CoYGe₂ in Cmcm, orthorhombic by RPBE (remark: not checked against measurements) → areal ballistic conductance for transport normal to the (001) plane 0.692 ×10¹⁵ S/m², areal ballistic conductance for transport normal to the (100) plane 0.590 ×10¹⁵ S/m², areal ballistic conductance for transport normal to the (010) plane 0.309 ×10¹⁵ S/m², areal ballistic conductance for transport normal to the (110) plane 0.579 ×10¹⁵ S/m², areal ballistic conductance for transport normal to the (101) plane 0.656 ×10¹⁵ S/m², areal ballistic conductance for transport normal to the (011) plane 0.677 ×10¹⁵ S/m²
Au₃Hf in Pmmn, orthorhombic, cell chosen so that a < b by r2SCAN with spin–orbit coupling (remark: not checked against measurements) → areal ballistic conductance for transport normal to the (111) plane 0.486 ×10¹⁵ S/m², ballistic conductance per area, mean over all planes 0.500 ×10¹⁵ S/m²